{"formula": "Sr in place of Pb at the head-to-tail 90° domain wall on (101) in tetragonal PbTiO3", "case": "charge 0, defect at (0, 0, 0) of the non-polar parent's cell, one defect per 89 Å² of wall", "xc": "r²SCAN on r²SCAN+rVV10 geometries", "remark": "not checked against measurements; a lower bound", "highest overall energy barrier for domain-wall motion past the defect in the easier direction [eV]": 0.089, "maximum cumulative energy rise as the domain wall passes the defect, harder direction [eV]": 0.089, "total barrier to moving the same area of domain wall with no defect present [eV]": 0.047}
{"formula": "[Zn(C4H4NO2)(H2O)5]+ in aqueous media", "case": "octahedral, singlet, ligand bound by 1 amide N; ligand, in any protonation state: succinimidate", "xc": "B3LYP-D4/C-PCM with no outer waters", "highest vibrational wavenumber in the harmonic approximation [1/cm]": 3830}
{"formula": "bare WZ ZnO (10-10) surface", "case": "etch step HF(g) → F (on 1 Zn) + H (on 1 O) (HF splitting its H-F bond, starting over Zn and O), lateral cell size: 1.34 nm²", "xc": "r²SCAN+rVV10", "highest occupied level of the slab relative to the vacuum level before reaction [eV]": -5.91, "lowest unoccupied level of the slab relative to the vacuum level before reaction [eV]": -4.68, "Δμz per cell (surface with adsorbed products − initial surface, z pointing out of the surface) [e Å]": -0.18}
{"formula": "Ta2Si", "sg": "No. 140", "case": "Ta–vacancy pair on the Si sublattice", "xc": "r2SCAN", "remark": "not checked against measurements", "pair binding energy (isolated defects minus complex) for Si vacancy and Ta on Si's site [eV]": 1.02}